Ge12Pt4Sr (space group Im-3) by HISS => density of states within about 0.4 eV of the Fermi level 0.406 states/eV per atom
NiPd2 (space group I4/mmm), (0 0 1) facet, 21.8 Å thick by HSE06 => computed band gap 0.00 eV
WRu3Si2 (space group P4/mmm) by PBEsol => volume 13.0 Å³/atom
K4Cu2SbBi (space group Amm2) by PBEsol => elastic Debye temperature 154.8 K
AgAlMg2S4 (space group I-42m) by r²SCAN+rVV10 => formation energy -1.33 eV/atom
Mo3ReS6Se2 (space group Pmm2), point defect V_S^× (next to 2 Mo and 1 Re), 24-atom supercell, elemental reference states by vdW-DF (remark: doubtful: it includes the strain energy of another functional's geometry) => formation energy 1.68 eV
AlGa3La4 (space group C2/m) by r²SCAN => volume 25.6 Å³/atom
BiGaNi2Ti2 (space group I-42d) by PBEsol+DMFT => largest lasting moment of a d shell in the paramagnet 0.034 μB, largest instantaneous moment of a d shell 1.633 μB
Sb4Se3 (space group C2/m), P substituting for Se (site 3 of 3), 1 in 18 by vdW-DF2 (remark: doubtful: it includes the strain energy of another functional's geometry) => substitution energy 1.02 eV
ZrTi2C3 (space group I4/mmm) by r²SCAN+SOC (remark: doubtful: it includes the strain energy of another functional's geometry) => formation energy -0.97 eV/atom
AgAsNa2S4 (space group I-4), (1 0 0) facet, 3.5 Å thick by r²SCAN => ionization potential 6.24 eV
CZnZr2 (space group Cmcm), (0 0 1) facet, 9.1 Å thick by BEEF-vdW => density of states within about 0.2 eV of the Fermi level 0.672 states/eV per atom
CoCuSn2 (space group P-6m2), point defect V_Sn^× (next to 6 Co), 32-atom supercell by HSE06 => density of states within about 0.4 eV of the Fermi level 0.463 states/eV per atom
AgMg3Zn8 (space group P3m1) by r²SCAN => lattice constant a 5.087 Å, lattice constant c 8.407 Å
magnesium cyanamide (MgCN2) (space group R-3m) by DD-r²SCANH => computed widest gap near the Fermi level 6.631 eV, computed gap between filled and empty levels 6.631 eV
Bi2Mg2NaRb (space group P4mm) by r²SCAN => volume 33.9 Å³/atom
Ge4Si5Sn (space group Cm), point defect C_Sn, 1 out of 5 by AK13 => computed widest gap near the Fermi level 1.030 eV, computed gap between filled and empty levels 1.030 eV
BaCuSn (space group P4/nmm) by BEEF-vdW (remark: doubtful: it includes the strain energy of another functional's geometry) => formation energy -0.39 eV/atom
MgAl2B6 (space group P6/mmm), (10-10) surface, 4.5 Å film by HSE06 => computed band gap 0.00 eV
Ag2F7MgSc (space group Imm2), point defect Cl_F (site 1 of 6), 1 out of 28 by SevenNet-0 (machine-learned potential) => substitution energy 1.81 eV
AlErNi (space group P-62m) by BEEF-vdW => computed band gap 0.00 eV
Al5HfRh2 (space group I4/mmm) by HSE06 => density of states within about 0.2 eV of the Fermi level 0.360 states/eV per atom
Mg4NiPtS8 (space group C2/m) by v2-sregTM => density of states within about 0.4 eV of the Fermi level 0.350 states/eV per atom
In3Ru, thin (100)-oriented layer, ~7 Å thick, outermost In replaced by Cd by HSE06 => computed band gap 0.00 eV
NiPd2Sc4Zn (space group R-3m), point defect Cd_Zn, 1 out of 4 by r²SCAN => substitution energy 0.34 eV
mercuric telluride (HgTe) (space group P3_221), point defect Pt_Hg, 1 out of 12 by r²SCAN+SOC (remark: doubtful: it includes the strain energy of another functional's geometry) => substitution energy 0.70 eV
BiIn2LaTe4 (space group P2/m), point defect Ti_Bi, 1 out of 4 by r²SCAN => computed gap between filled and empty levels 0.000 eV
Al2BaPt (space group R3m), (11-20) facet, 8.7 Å thick by PBEsol => surface energy 0.93 J/m2
AsSe3Tl (space group P2_1) by HSE06 => computed smallest direct gap 1.591 eV, hole mass (harmonic mean over directions) 0.610 m_e
MgMnPtRh, thin (110)-oriented layer, ~9 Å thick, outermost Mg replaced by Cd by HSE06 => work function 4.40 eV
CoGa4RuSc3 (space group P-6) by PBEsol+DMFT => largest lasting moment of a d shell in the paramagnet 0.144 μB, largest instantaneous moment of a d shell 1.468 μB, mass enhancement of the quasiparticles 1.100
Au2PdZn2 (space group R-3m), (10-11) facet, 10.8 Å thick by HISS => density of states within about 0.2 eV of the Fermi level 0.148 states/eV per atom